Within rev-vdW-DF2//r2SCAN+rVV10, the removal of one surface atom as TiF4(g) on rearranged form of fluorinated rutile TiO2(110), with terminal F and bridging F, after replacing 3.5 O per nm² by 2 F each (1.15 nm² cell) (remark: not checked against measurements; a rebuilt layer, which a real surface needn't reach; an upper bound; sensitive to the slab's thickness) is found to have an energy of removal at the most favourable site found, using surface ligands where any are needed of 1.04 eV.
The removal of one surface atom as ZrCl4(g) on initially bare m-ZrO2(-111) after substitution of 3.0 O/nm² by 2 Cl per O removed (1.33 nm² surface cell) was studied in HSE06//r2SCAN+rVV10 (remark: not checked against measurements; an upper bound), where its energy of removal at the most favourable site found, using surface ligands where any are needed equals 4.38 eV.